First-principles data

Sn-doped type-B CoSi<sub>2</sub>/Si(111) interface (Sn on Si site), 0.65×10¹⁴ atoms/cm² by r2SCAN (remark: the contact is strongly strained; an idealized interface; this method failed its lab check) -> E(impurity at interface) − E(impurity in bulk Si) -0.32 eV, E<sub>seg</sub> (relative to bulk CoSi<sub>2</sub>) -1.14 eV
ScZn on GaN(10-10) by r2SCAN -> interface energy E<sub>int</sub> -1.33 J m⁻²